rhombohedral Ti (R-3m, #166), uniaxial strain ∥ [1-100]: -0.8% | r²SCAN | lattice constant c: 21.10 Å | density: 4.591 g/cm³ | mean distance to the nearest neighbour: 2.872 Å | shortest distance from Ti to its first shell of neighbours: 2.872 Å | longest distance from Ti to its first shell of neighbours: 2.937 Å | mean transverse strain: 0.247 %; vs lab value: unstrained Ti (α, hexagonal, P63/mmc): density 4.5 g/cm³
hexagonal Cd1 Ni1 Sn2 U2 (P-6m2, #187) | PBEsol | computed band gap: 0.00 eV
orthorhombic Ga2 Li3 Ni3 (Pmmm, #47) | PBEsol | lowest optical phonon at the zone centre (negative if imaginary): 133.8 cm⁻¹
cubic Al1 Mo1 Ni1 Ta1 (F-43m, #216), uniaxial strain ∥ [001]: +1.5% | SOGGA | density of states within about 0.2 eV of the Fermi level: 0.514 states/eV per atom | mean Fermi velocity: 2.348 10⁵ m/s | energy relative to the unstrained cell: 1.740 meV/atom | uniaxial stress, positive in tension: 2.568 GPa
orthorhombic Pb2 Se3 Sr1 (Immm, #71) | PBEsol | transverse speed of sound in a polycrystal: 1.967 km/s | elastic Debye temperature: 212.2 K
tetragonal Cd3 Hg1 S3 Se1 (P4/mmm, #123) | r²SCAN | volume: 21.3 Å³ per atom
In7GaAs4P4 (Pm) | SG4 (remark: doubtful: it includes the strain energy of another functional's geometry) | formation energy: -0.15 eV per atom
tetragonal O4 S3 Sn4 Te1 (I4mm, #107) | rev-vdW-DF2 | reflectance at 589 nm: 54.30 % | refractive index at 589 nm: 2.179 | extinction coefficient at 589 nm: 2.994 | refractive index at 193 nm: 2.044 | extinction coefficient at 193 nm: 1.847